* RbBrCl2 in R-3m, (0001) biaxial strain, ε = +2%: LDA volume 28.1 Å³/atom
* Fe7Ni in Pmmm: EAM (force field) shear modulus (Hill average) 77.08 GPa, Young's modulus (Hill average) 203.9 GPa, Poisson's ratio (Hill average) 0.323, longitudinal speed of sound in a polycrystal 6.011 km/s, transverse speed of sound in a polycrystal 3.076 km/s, elastic Debye temperature 455.1 K
* ZrSnPtS6 in P3m1: rev-vdW-DF2 hole mass (harmonic mean over directions) 1.327 m_e
* In6N5As in P31m, -2.4% uniaxial strain along [11-20]: PBEsol calculated band gap 0.00 eV
* PtCu in C2/m: vdW-DF3-opt1 (remark: doubtful: it includes the strain energy of another functional's geometry) energy of formation -0.11 eV/atom
* ZrSnSe4, 2D form, in-plane εxx = εyy = -0.5%: r2SCAN mean distance to the nearest neighbour 2.692 Å, height between the outermost atoms 3.171 Å, shortest distance from Zr to its first shell of neighbours 2.690 Å, longest distance from Zr to its first shell of neighbours 2.742 Å
* AuZrPO5 in C2/c: HSE06 calculated smallest direct gap 4.092 eV
* Pt2Al3 in P-3m1, uniaxial strain ∥ [0001]: +1.2%: r2SCAN lowest optical phonon at the zone centre (negative if imaginary) 111.6 cm⁻¹
* sulvanite-type Cu3TaS4 in P-43m: GW (G₀W₀@HSE06) (remark: doubtful: the step to a band edge, which was taken from another method's bands, may not hold here) calculated smallest direct gap 3.457 eV
* niobium pentoxide in Pmma, +2% (001) biaxial strain, out-of-plane dimension fixed: HSE06 calculated smallest direct gap 3.271 eV; vs observed: unstrained Nb2O5 (orthorhombic, Pbam): band gap 3.5 eV
* Ge4SSe2Te in I-4m2: WC calculated band gap 0.00 eV
* TaW2 in Fd-3m: MS-B86bl volume 17.1 Å³/atom
* barium hexafluorostannate in Fm-3m, (111) biaxial strain, ε = -0.8%: LDA (remark: doubtful) hole mass (harmonic mean over directions) 9.261 m_e
* In5GaN4Sb2 in Pmm2: PBEsol volume 19.6 Å³/atom
* C4HN5 in P21/c, +2.4% (010) biaxial strain, out-of-plane dimension fixed: rVV10 energy relative to the unstrained cell 2.095 meV/atom, mean in-plane stress, positive in tension 1.015 GPa
* Zr2MnCu in Immm, +1.5% biaxial strain in the (001) plane: PBEsol density of states within about 0.4 eV of the Fermi level 0.907 states/eV per atom, energy relative to the unstrained cell 4.093 meV/atom, mean in-plane stress, positive in tension 2.943 GPa